{"compound": "Hf3SSe2Te3", "system": "neutral Se-on-S antisite in a sheet, 36-atom cell", "method": "DFT-PBEsol", "distance between the outermost atomic planes [angstrom]": 3.386, "average displacement of first-nearest-neighbor atoms away from the defect site [angstrom]": 0.019, "greatest distance moved by any host atom [angstrom]": 0.032}
{"compound": "MgSn3O4", "system": "neutral Sn vacancy (site 1 of 2) in a sheet, 32-atom cell", "method": "DFT-HSE06", "distance between the outermost atomic planes [angstrom]": 2.542, "average displacement of first-nearest-neighbor atoms away from the defect site [angstrom]": 0.249, "greatest distance moved by any host atom [angstrom]": 0.637}
{"compound": "Cu2CrSe4", "system": "Al substituting for Cu in a sheet, 1 in 8", "method": "DFT-r2SCAN", "distance between the outermost atomic planes [angstrom]": 2.807, "average bond length at the dopant site (4 nearest neighbors) [angstrom]": 2.381, "change in the in-plane area per atom [%]": 2.661}
{"compound": "NaTaOCl₄", "system": "neutral v_Ta center in a sheet, supercell of 28 atoms", "method": "DFT-r2SCAN", "distance between the outermost atomic planes [angstrom]": 4.962, "greatest distance moved by any host atom [angstrom]": 2.338}
{"compound": "TaOI₂", "system": "neutral v_I center (site 1 of 2) in a sheet, supercell of 32 atoms", "method": "DFT-r2SCAN", "distance between the outermost atomic planes [angstrom]": 4.758, "average displacement of first-nearest-neighbor atoms away from the defect site [angstrom]": 0.237, "greatest distance moved by any host atom [angstrom]": 0.237}
{"compound": "NiSe₂", "system": "neutral Se_Ni center in a sheet, supercell of 36 atoms", "method": "DFT-HSE06", "distance between the outermost atomic planes [angstrom]": 2.790, "average displacement of first-nearest-neighbor atoms away from the defect site [angstrom]": 0.217, "greatest distance moved by any host atom [angstrom]": 0.220}
{"compound": "SnPt₃S₈", "system": "neutral v_S center (site 2 of 4) in a sheet, supercell of 36 atoms", "method": "DFT-HSE06", "distance between the outermost atomic planes [angstrom]": 2.793, "average displacement of first-nearest-neighbor atoms away from the defect site [angstrom]": -0.015, "greatest distance moved by any host atom [angstrom]": 0.097}
{"compound": "Sb₃Se₄", "space_group": "C2/m, #12", "system": "isolated sheet, 2L", "method": "r²SCAN+D3(BJ)", "distance between the outermost atomic planes [angstrom]": 22.75, "average spacing between adjacent layers [angstrom]": 12.76}
{"compound": "YHBrI", "space_group": "P6₃mc, #186", "system": "isolated sheet, 2L", "method": "HSE06+D3", "distance between the outermost atomic planes [angstrom]": 11.57, "average spacing between adjacent layers [angstrom]": 7.577}
{"compound": "ZrTe", "system": "neutral Zr vacancy in a sheet, 36-atom cell", "method": "DFT-r2SCAN", "distance between the outermost atomic planes [angstrom]": 4.321, "average displacement of first-nearest-neighbor atoms away from the defect site [angstrom]": -0.035, "greatest distance moved by any host atom [angstrom]": 0.108}
{"compound": "ScBiSb₂Se₆", "system": "neutral v_Se center (site 6 of 6) in a sheet, supercell of 20 atoms", "method": "DFT-r2SCAN", "distance between the outermost atomic planes [angstrom]": 6.691, "average displacement of first-nearest-neighbor atoms away from the defect site [angstrom]": -0.106, "greatest distance moved by any host atom [angstrom]": 0.394}
{"compound": "ZnPSeS₂", "system": "neutral Se_S center in a sheet, supercell of 30 atoms", "method": "DFT-r2SCAN", "distance between the outermost atomic planes [angstrom]": 3.461, "average displacement of first-nearest-neighbor atoms away from the defect site [angstrom]": 0.050, "greatest distance moved by any host atom [angstrom]": 0.070}
{"compound": "WMoSe2Te2", "system": "neutral W-on-Mo antisite in a sheet, 36-atom cell", "method": "DFT-HSE06", "distance between the outermost atomic planes [angstrom]": 3.633, "average displacement of first-nearest-neighbor atoms away from the defect site [angstrom]": 0.006, "greatest distance moved by any host atom [angstrom]": 0.008}
{"compound": "ReOF₂", "system": "neutral v_Re center in a sheet, supercell of 32 atoms", "method": "DFT-r2SCAN", "distance between the outermost atomic planes [angstrom]": 5.071, "average displacement of first-nearest-neighbor atoms away from the defect site [angstrom]": -0.508, "greatest distance moved by any host atom [angstrom]": 3.291}
{"compound": "CsHSe", "system": "slab cut parallel to the (100) plane, ~10 Å thick, indexed on the ordered crystal's axes, outermost Cs replaced by Rb", "method": "DFT-PBEsol", "distance between the outermost atomic planes [angstrom]": 6.667, "nearest-neighbor distance between a substituted site and the rest of the film [angstrom]": 3.203}
{"compound": "ZrBrCl", "system": "neutral v_Cl center in a sheet, supercell of 36 atoms", "method": "DFT-PBEsol", "distance between the outermost atomic planes [angstrom]": 3.766, "average displacement of first-nearest-neighbor atoms away from the defect site [angstrom]": 0.031, "greatest distance moved by any host atom [angstrom]": 0.047}